formula  symmetry  case  theory  result
NiNbO4  P2/c  -  DFT-PBEsol  mean atomic volume 10.1 Å³/atom
In2GaAl2P5  Cm  -  DFT-r2SCAN  lattice parameter along the a axis 6.903 Å; b-axis length 3.986 Å; lattice parameter c 16.46 Å
Ir4 Pd1(100)  C2/m  7.9 Å film  PET-OMat-S (machine-learned potential)  specific surface energy 2.43 J m⁻²
Ga1 In1 S2  R3m  -  PBE+D3(BJ)  lattice parameter along the a axis 3.722 Å; lattice parameter c 23.58 Å
CdHgTe2  P3m1  (11-20) surface, 11.5 Å film  DFT-HSE06  computed band gap E_g 1.58 eV
YNiAl  P-62m  (10-10) surface, 12.1 Å film  DFT-PBE  specific surface energy 1.47 J m⁻²
Hf1 N3 Ti2  R32  -  SevenNet-0 (machine-learned potential)  G_H 122.0 GPa; polycrystalline Young's modulus (Hill) 319.3 GPa; maximum phonon frequency at Γ (simulation cell) 537.1 1/cm; energy of mixing ΔE_mix (reference states: TiN and HfN, both in space group P-6m2) -14.73 meV atom⁻¹; ν (Hill average) 0.308; polycrystalline longitudinal elastic wave velocity v_l 7.298 km s⁻¹
Ge1 Hf1 O4  Cmmm  -  DFT-PBE  lattice parameter along the a axis 6.591 Å; b-axis length 6.719 Å; lattice parameter c 3.078 Å; ρ_calc 7.678 g/cm³; avg. NN distance r_NN 1.961 Å; shortest interatomic contact 1.918 Å
Sb2 Se2 Te1  -  nanosheet  DFT-PBE  lattice parameter along the a axis 4.143 Å; b-axis length 7.175 Å; avg. NN distance r_NN 2.892 Å; thickness t measured between outermost atomic centres 7.166 Å; mean bond length at the Sb site for 6-fold coordination 2.997 Å
Cu1 Ni2 Sn1  Ama2  -  DFT-PBEsol  formation energy per atom -0.16 eV per atom
Ag2LiCl2Br  P3m1  (11-20) surface, 7.7 Å film  DFT-HSE06  ionization energy 7.11 eV
Ge1 O6 Si2  C2  -  DFT-PBEsol  lattice parameter along the a axis 8.664 Å; b-axis length 4.932 Å; lattice parameter c 5.511 Å